DFT results

With PBEsol + Landauer transport, we obtain for Sn solute at the (101̄2)[12̄10] STGB in hcp Ru (on Ru sites, solute coverage 5.84 atoms/nm²) (remark: the same calculation in r2SCAN missed its lab check on pure metals' clean boundaries; may not be converged) a specific resistance added to the clean boundary's of 0.288 fΩ m², a specific resistance of 0.832 fΩ m², a mean electron reflection probability of 59.0 % and a Landauer conductance per area of 0.7095 ×10¹⁵ S/m².
Calculations on Ti substituting for Al at the (101)[010] symmetric tilt grain boundary in θ-CuAl2 (4.34 solute atoms per nm²) with PBEsol + Landauer transport (remark: the same calculation in r2SCAN missed its lab check on pure metals' clean boundaries; a lower structure of the clean boundary exists; may not be converged) yield a specific resistance added to the clean boundary's of 0.603 fΩ m², a specific resistance of 1.24 fΩ m², a mean electron reflection probability of 55.6 % and a Landauer conductance per area of 0.4486 ×10¹⁵ S/m².